Calculated properties

amorphous Nb2O5, reaction Nb-O + HCl → Nb-Cl + H-O of one molecule with one Nb-O bond, at one 1.94 Å bond picked as typical, with the attacked Nb bonded to 7 O, and the leaving O to 2 Nb at an angle of 166° to the bond, in the product; r2SCAN+rVV10 (remark: a learned potential made the glass; other bonds change too; the molecule falls apart with no barrier; the attacked bond doesn't fully break); Bader charge on the attacked Nb atom: 2.80 e; atoms-in-molecules (AIM) net charge of the leaving oxygen: -1.25 e; atoms-in-molecules (AIM) net charge of the molecule's chlorine: -0.57 e; Bader charge q(H) of the transferred atom: 0.65 e